{"compound": "Zr₆IrC₄", "space_group": "Cmcm", "method": "r²SCAN", "absorption of a small sphere in water (400 to 700 nm) [μm²/μm³]": 15, "absorption of a small sphere in water (700 to 1350 nm) [μm²/μm³]": 5.6}
{"compound": "(C₂H₁₀N₂)(C₄H₂O₄)", "space_group": "P-1", "method": "r2SCAN+rVV10", "nearest neighbours (H–N) [Å]": 1.03, "nearest neighbours (C–H) [Å]": 1.09, "nearest neighbours (C–O) [Å]": 1.26}
{"compound": "PmAsO₄", "space_group": "I4₁/amd", "method": "HSE06", "remark": "4f levels left out", "theoretical band gap [eV]": 6.08}
{"compound": "Mg2Rh4GaGe", "space_group": "P4/mmm", "method": "r²SCAN", "unscreened plasma energy of free electrons [eV]": 4.61, "least unscreened plasma energy over polarisations [eV]": 4.50, "lowest plasmon [eV]": 18.76, "sunlight absorbed by an opaque piece [%]": 46, "daylight through a 10 nm film [%]": 26, "width of hyperbolic range [eV]": 0.00}
{"compound": "RbIn₂NpBr₆", "space_group": "R3", "method": "r2SCAN+rVV10", "energy above hull [meV/atom]": 80, "cohesive energy [eV/atom]": 3.41, "density [g/cm³]": 4.54, "formation energy with spin-orbit coupling [eV/atom]": -1.389}
{"compound": "Sc₄Rh₂Cu₃", "space_group": "C2/m", "method": "r²SCAN", "reflectance (450 nm) [%]": 41, "reflectance (550 nm) [%]": 43, "reflectance (633 nm) [%]": 53, "reflectance (650 nm) [%]": 55}
{"compound": "Cs₂KCuF₆", "space_group": "Fm-3m", "method": "r²SCAN", "nearest neighbours (Cu–F) [Å]": 1.90, "nearest neighbours (K–F) [Å]": 2.57, "nearest neighbours (Cs–F) [Å]": 3.18}
{"compound": "Sc₆GaSb₂", "space_group": "P-62m", "method": "r²SCAN", "net spin moment (with spin-orbit coupling) [μB per formula unit]": 5.91}
{"compound": "YAu₂Zn", "space_group": "R-3m", "method": "r²SCAN", "nearest neighbours (Au–Zn) [Å]": 2.73, "nearest neighbours (Y–Au) [Å]": 3.00}
{"compound": "Li6NI2Br", "space_group": "I4/m", "method": "r2SCAN shifted to the HSE06 gap", "refractive index at long wavelengths": 1.98, "electronic permittivity": 3.92, "refractive index at 589 nm": 2.05, "birefringence at long wavelengths": 0.006, "birefringence at 589 nm": 0.005, "Abbe number": 18}
{"compound": "C₈H₁₀CuN₈O₆", "space_group": "P-1", "method": "r2SCAN+rVV10", "theoretical least direct gap [eV]": 1.80}
{"compound": "Ag₂InAl₂", "space_group": "P4/mbm", "method": "r²SCAN", "field gradient Vzz (Ag) [×10²¹ V/m²]": 6.60, "field gradient's asymmetry (Ag)": 0.54, "field gradient Vzz (In) [×10²¹ V/m²]": -14.3, "field gradient's asymmetry (In)": 0.00, "quadrupole coupling size (In) [MHz]": 267, "highest NQR line (In) [MHz]": 44.5}
{"compound": "AuAlSn", "space_group": "C2/m", "method": "r²SCAN", "theoretical band gap [eV]": 0.00}
{"compound": "Cs3PbIn3Br8", "space_group": "R-3m", "method": "r2SCAN+rVV10 shifted to the HSE06 gap", "onset of direct absorption at 1 per μm [eV]": 3.76, "theoretical onset above band gap [eV]": 0.56, "onset of direct absorption at 10 per μm [eV]": 4.19, "direct absorption at 589 nm [per μm]": 0.00, "efficiency of an ideal solar cell 0.5 μm thick by direct absorption [%]": 0.7}
{"compound": "YNpCl₆", "space_group": "C2", "method": "r2SCAN+rVV10", "mean Bader basin volume (Y) [Å³]": 13.9, "mean Bader basin volume (Np) [Å³]": 21.1, "mean Bader basin volume (Cl) [Å³]": 34.3}
{"compound": "HfV₃C₂As₂", "space_group": "P3m1", "method": "r²SCAN", "states at the Fermi level [per eV per atom]": 0.31}
{"compound": "Pt₃Bi₂S₂", "space_group": "I2₁3", "method": "r²SCAN", "field gradient Vzz (Bi) [×10²¹ V/m²]": 40.0, "field gradient's asymmetry (Bi)": 0.00, "quadrupole coupling size (Bi) [MHz]": 408, "highest NQR line (Bi) [MHz]": 68.0, "field gradient Vzz (S) [×10²¹ V/m²]": -3.46, "field gradient's asymmetry (S)": 0.00}
{"compound": "Cu₃CoF₈", "space_group": "P1", "method": "r2SCAN+U", "elastic constant (C24) [GPa]": 5.6, "elastic constant (C25) [GPa]": 1.6, "elastic constant (C26) [GPa]": -22.0, "elastic constant (C34) [GPa]": 4.8, "elastic constant (C35) [GPa]": 3.4, "elastic constant (C36) [GPa]": -16.0}
{"compound": "Ca₂MgAu₄Zn₃", "space_group": "P-4m2", "method": "r²SCAN", "quadrupole coupling size (Mg) [MHz]": 0.634, "highest NQR line (Mg) [MHz]": 0.190}
{"compound": "Ti₃Pd₄Au", "space_group": "Pmma", "method": "r²SCAN", "volume [Å³/atom]": 15.5}
{"compound": "YNi3As2", "space_group": "P-3m1", "method": "r²SCAN", "field gradient Vzz (Y) [×10²¹ V/m²]": -1.05, "field gradient's asymmetry (Y)": 0.00, "field gradient Vzz (As) [×10²¹ V/m²]": 1.02, "field gradient's asymmetry (As)": 0.00, "quadrupole coupling size (As) [MHz]": 7.64, "highest NQR line (As) [MHz]": 3.82}
{"compound": "Cs2VTeSe2", "space_group": "C2/m", "method": "r2SCAN+rVV10", "largest spin moment within a sphere [μB]": 0.49}
{"compound": "Cs₂YPaSe₄", "space_group": "P2/m", "method": "r2SCAN+rVV10", "field gradient Vzz (Y) [×10²¹ V/m²]": 1.10, "field gradient's asymmetry (Y)": 0.25}
{"compound": "CsCaNdBr₆", "space_group": "P-31c", "method": "r2SCAN+rVV10", "mean electron effective mass [m_e]": 8.90}
{"compound": "Ca₃Rh₃Zn₈", "space_group": "Immm", "method": "r²SCAN", "interband ε2 (3 eV)": 8.4, "interband ε2 (5 eV)": 3.7}
{"compound": "V₄Mo₃Pd", "space_group": "P4/mmm", "method": "r²SCAN", "plasma frequency [eV]": 3.60, "rms Fermi velocity [×10⁵ m/s]": 3.23, "resistivity times mean free path [×10⁻¹⁶ Ω m²]": 13.7, "lowest plasma frequency [eV]": 3.51, "highest plasma frequency [eV]": 3.79, "resistivity times mean free path along best axis [×10⁻¹⁶ Ω m²]": 11.8}
{"compound": "RhTi2Se4", "space_group": "C2/m", "method": "r²SCAN", "field gradient Vzz (Rh) [×10²¹ V/m²]": 4.36, "field gradient's asymmetry (Rh)": 0.82, "field gradient Vzz (Ti) [×10²¹ V/m²]": -1.43, "field gradient's asymmetry (Ti)": 0.46, "quadrupole coupling size (Ti) [MHz]": 8.56, "highest NQR line (Ti) [MHz]": 1.80}
{"compound": "La₃ZnGe₂", "space_group": "Pnma", "method": "r²SCAN", "theoretical band gap [eV]": 0.00}
{"compound": "CuPtSnS₄", "space_group": "Imma", "method": "r²SCAN", "reflectance (450 nm) [%]": 32, "reflectance (550 nm) [%]": 37, "reflectance (633 nm) [%]": 35, "reflectance (650 nm) [%]": 34}
{"compound": "Ti₂Pt₈Ge", "space_group": "Immm", "method": "r²SCAN", "wavelength (dip in reflectance) [nm]": 630, "reflectance (dip in reflectance) [%]": 57}
{"compound": "RhSnIrO₆", "space_group": "P4₂nm", "method": "HSE06", "theoretical band gap [eV]": 0.77}
{"compound": "Zr₂Co₄P₃", "space_group": "P-62m", "method": "r²SCAN", "density [g/cm³]": 7.43}